Simulation summary

* the aqueous cleavage of the Si-O bond of Si(OH)3-OSi(OH)F2 (a cluster model of SiO2) by water (helped by H3PO4), 3 further explicit waters, etchant at 1 mol/L, associative path: ωB97M-V/C-PCM//B3LYP-D4 (remark: this method missed its lab check) decadic logarithm of the Eyring–Polanyi rate per bond in s⁻¹ at 25 °C with etchant at 1 mol dm⁻³ -1.1
* aqueous oxidation of the Si-Si bond of Si(NH2)3-SiH3 (a cluster model of silicon-rich nitride) by HO2⁻, 1 M etchant, +3 explicit H2O, multi-step oxidation: LC-ωPBE-D3(BJ)/SMD//B3LYP-D4 (remark: this method missed its lab check; the change with temperature is unreliable) decadic logarithm of the Eyring–Polanyi rate per bond in s⁻¹ at 80 °C with etchant at 1 mol dm⁻³ 3.7
* the aqueous oxidation of the Si-As bond of SiH2(OH)-AsH2 (a cluster model of arsenic-doped silicon) by H2O2 with NH3, 3 further explicit waters, etchant at 1 mol/L, its parts already together, multistep oxidation: PBE0-D3(BJ)/SMD//B3LYP-D4 (remark: this method missed its lab check; the change with temperature is unreliable) log₁₀(k_TST/s⁻¹) per bond (80 °C, [preassociated etchant] = 1 M) 4.6
* oxidation of the Si–H bond in the silicon cluster model SiH(SiH3)F–H by peracetic acid in water, 1 M etchant, +3 explicit H2O, multi-step oxidation: LC-ωPBE-D3(BJ)/SMD//B3LYP-D4 (remark: this method missed its lab check; the change with temperature is unreliable) decadic logarithm of the Eyring–Polanyi rate per bond in s⁻¹ at 80 °C with etchant at 1 mol dm⁻³ -3.3
* aqueous oxidation of the Si-Si bond of SiH2(NH2)-SiH3 (a cluster model of silicon-rich nitride) by HO2⁻, 1 M etchant, +3 explicit H2O, multi-step oxidation: LC-ωPBE-D3(BJ)/SMD//B3LYP-D4 (remark: this method missed its lab check; the change with temperature is unreliable; probably overstates the barrier, as another protonated group would leave first) decadic logarithm of the Eyring–Polanyi rate per bond in s⁻¹ at 80 °C with etchant at 1 mol dm⁻³ 2.1
* oxidation of the Si–H bond in the silicon cluster model Si(SiH3)2(OH)–H by ClO⁻ in aqueous solution, 1 M etchant, +3 explicit H2O, multi-step oxidation: LC-ωPBE-D3(BJ)/SMD//B3LYP-D4 (remark: this method missed its lab check; the change with temperature is unreliable; only the oxidant's O transfer was searched, and its Cl transfer may be much faster) decadic logarithm of the Eyring–Polanyi rate per bond in s⁻¹ at 80 °C with etchant at 1 mol dm⁻³ -2.9
* aqueous cleavage of the Si-C bond of Si(OH)3-CH2F (a cluster model of a low-k film, as made or after a plasma) by F⁻, associative pathway, 3 additional explicit waters, etchant concentration 1 mol/L: r2SCAN-D4/SMD//B3LYP-D4 (remark: this method missed its lab check; the change with temperature is unreliable) decadic logarithm of the Eyring–Polanyi rate per bond in s⁻¹ at 80 °C with etchant at 1 mol dm⁻³ -6.8
* HF attack on the germanium model cluster GeH2(GeH3)-GeH3 with Ge–Ge bond rupture in aqueous solution, extra explicit H2O: 6, etchant: 1 mol/L, pathway: direct, no adduct: r2SCAN-D4/SMD//B3LYP-D4 (remark: this method missed its lab check; the change with temperature is unreliable; ωB97M-V's barriers for Ge and SiGe are far above those from measured etch rates) decadic logarithm of the Eyring–Polanyi rate per bond in s⁻¹ at 80 °C with etchant at 1 mol dm⁻³ -11.0